DFT results

PbFeO(BO3) [Pnma]
functional: r2SCAN+U shifted to the HSE06 gap
direct absorption edge (α = 1 μm⁻¹): 3.57 eV
computed optical absorption onset relative to Eg: 0.04 eV
direct absorption edge (α = 10 μm⁻¹): 3.68 eV
direct-transition absorption coefficient α(589 nm): 0.00 per μm
ideal solar cell efficiency η (thickness L = 0.5 μm, direct absorption): 1.0 %

La₂N₄U [Pbam]
functional: DFT-r2SCAN
conduction-band density-of-states effective mass: 5.1 m_0
conduction band effective density of states Nc at 300 K: 2.9e+20 per cm³
splitting between the lowest and second-lowest conduction bands: 0.00 eV
mh: 1.8 m_0
density of states effective mass of holes: 3.8 m_0
Nv at 300 K: 1.9e+20 per cm³

NiPZr₂ [Amm2]
functional: DFT-r2SCAN
Zr 4d partial density of states at the Fermi level per eV per Zr atom: 0.90
Ni 3d partial density of states at the Fermi level per eV per Ni atom: 0.55
P 3p partial density of states at the Fermi level per eV per P atom: 0.051

CaIr₂Sb₂ [P4/nmm]
functional: DFT-r2SCAN
small-sphere absorption in water over the 400–700 nm range: 23 μm²/μm³
small-sphere absorption in water over the 700–1350 nm range: 6.4 μm²/μm³